Calculated properties

With r²SCAN+U, we obtain for Cl8NpPb2Tl in P2/m, #10 a magnetization of 0.12 T.
With DFT-r2SCAN, we obtain for Pt2SiSr2 in C2/c, #15 a reflectance at a wavelength of 450 nm of 50 %, a reflectance at a wavelength of 550 nm of 53 %, a reflectance at a wavelength of 633 nm of 55 % and a reflectance at a wavelength of 650 nm of 56 %.
With r²SCAN+rVV10, we obtain for CaRhBi2 in Cmcm a N(EF) with SOC of 0.31 per eV per atom.
Calculations on ScCmGe2O7 in C2, #5 with DFT-HSE06 yield a calculated minimum direct band gap of 4.97 eV and a calculated band gap including spin-orbit coupling of 4.35 eV.